Relaxed structures from a DFT study of Ru(CH2CHCHCH2)(CO)3 adsorbed on Ru(0001) precovered with 7.5 CO per nm²

They can include metastable forms and reference structures, such as a clean host or a free molecule. Learned potentials proposed many of the starting structures, and made any amorphous part.

A slab (C19H6O15Ru101), relaxed in rev-vdW-DF2 with the first 50 atoms held:
141
Lattice="13.5531 0 0 -6.7765 11.7373 0 0 0 30" pbc="T T F"
Ru 0 1.565 6
Ru 2.711 1.565 6
Ru 5.421 1.565 6
Ru 8.132 1.565 6
Ru 10.842 1.565 6
Ru -1.355 3.912 6
Ru 1.355 3.912 6
Ru 4.066 3.912 6
Ru 6.777 3.912 6
Ru 9.487 3.912 6
Ru -2.711 6.26 6
Ru 0 6.26 6
Ru 2.711 6.26 6
Ru 5.421 6.26 6
Ru 8.132 6.26 6
Ru -4.066 8.607 6
Ru -1.355 8.607 6
Ru 1.355 8.607 6
Ru 4.066 8.607 6
Ru 6.776 8.607 6
Ru -5.421 10.955 6
Ru -2.711 10.955 6
Ru 0 10.955 6
Ru 2.711 10.955 6
Ru 5.421 10.955 6
Ru 1.355 0.782 8.138
Ru 4.066 0.782 8.138
Ru 6.777 0.782 8.138
Ru 9.487 0.782 8.138
Ru 12.198 0.782 8.138
Ru 0 3.13 8.138
Ru 2.711 3.13 8.138
Ru 5.421 3.13 8.138
Ru 8.132 3.13 8.138
Ru 10.843 3.13 8.138
Ru -1.355 5.477 8.138
Ru 1.355 5.477 8.138
Ru 4.066 5.477 8.138
Ru 6.777 5.477 8.138
Ru 9.487 5.477 8.138
Ru -2.711 7.825 8.138
Ru 0 7.825 8.138
Ru 2.711 7.825 8.138
Ru 5.421 7.825 8.138
Ru 8.132 7.825 8.138
Ru -4.066 10.172 8.138
Ru -1.355 10.172 8.138
Ru 1.355 10.172 8.138
Ru 4.066 10.172 8.138
Ru 6.777 10.172 8.138
Ru 0.009 1.554 10.273
Ru 2.7 1.567 10.253
Ru 5.439 1.573 10.263
Ru 8.142 1.559 10.265
Ru 10.843 1.579 10.276
Ru -1.371 3.908 10.265
Ru 1.385 3.925 10.263
Ru 4.07 3.893 10.261
Ru 6.766 3.93 10.256
Ru 9.498 3.901 10.255
Ru 0.008 6.243 10.266
Ru -2.691 6.262 10.259
Ru 2.701 6.272 10.269
Ru 5.441 6.265 10.272
Ru 8.121 6.252 10.259
Ru -4.066 8.592 10.256
Ru -1.353 8.624 10.258
Ru 1.377 8.604 10.251
Ru 4.065 8.583 10.257
Ru 6.79 8.608 10.265
Ru -0.01 10.949 10.273
Ru -5.415 10.966 10.266
Ru -2.694 10.956 10.259
Ru 2.715 10.968 10.252
Ru 5.427 10.95 10.262
Ru 6.785 0.788 12.317
Ru 2.719 3.127 12.318
Ru 5.427 3.138 12.313
Ru -1.351 5.472 12.314
Ru 1.37 5.477 12.319
Ru 6.783 5.463 12.32
Ru -2.701 7.817 12.308
Ru 2.728 7.815 12.327
Ru -1.351 10.164 12.33
Ru 1.371 0.782 12.366
Ru 4.093 0.806 12.441
Ru 9.484 0.782 12.38
Ru 12.24 0.765 12.449
Ru 8.105 3.126 12.43
Ru 10.855 3.146 12.389
Ru 0.041 3.169 12.431
Ru 4.078 5.477 12.445
Ru 9.518 5.492 12.437
Ru 0.001 7.804 12.44
Ru 5.406 7.807 12.376
Ru 8.166 7.801 12.379
Ru -4.01 10.15 12.419
Ru 4.041 10.137 12.399
Ru 1.342 10.198 12.427
Ru 6.791 10.186 12.45
C 10.92 1.541 13.817
C 6.821 8.63 13.806
C 6.711 11.697 13.934
C 0.966 10.616 14.243
C 4.223 1.099 14.311
C 7.858 2.999 14.309
C 0.169 3.346 14.319
C 4.074 5.486 14.338
C 9.636 5.679 14.32
C -0.062 7.594 14.322
C -3.849 9.972 14.306
C 3.955 9.97 14.297
O 10.744 1.638 14.991
O 6.799 8.418 14.98
O 0.137 0.058 15.094
O 3.923 9.886 15.447
O 0.759 10.837 15.362
O 4.297 1.268 15.453
O 7.711 2.921 15.453
O 0.238 3.44 15.468
O 4.075 5.491 15.495
O 9.699 5.792 15.469
O -0.104 7.477 15.473
O -3.761 9.863 15.453
O -1.459 10.621 17.701
O -1.968 6.246 18.208
C -1.807 9.908 18.536
C -2.128 7.187 18.854
O 8.131 9.073 19.599
C -4.282 8.944 19.687
Ru -2.392 8.745 19.948
H -2.097 11.361 21.234
H -0.064 9.886 21.28
C -1.049 9.491 21.534
C -2.217 10.318 21.528
H -0.371 7.42 21.579
C -1.224 8.09 21.703
H -2.701 6.512 21.822
C -2.556 7.593 21.858
H -3.012 10.143 22.254
H -3.264 8.12 22.5
